First-principles data

DFT-r2SCAN predicts that Sr3Cu2Si4 (space group C2/m) has a λ at the reflectance dip of 440 nm and a minimum reflectance of the dip of 33 %.

DFT-r2SCAN gives monoclinic Co₂Ir (space group No. 12) a Co-projected spin moment magnitude from a calculation with spin-orbit coupling of 2.10 Bohr magnetons, an Ir-projected spin moment magnitude from a calculation with spin-orbit coupling of 0.78 Bohr magnetons and a total spin magnetic moment with spin-orbit coupling of 4.81 μB per formula unit.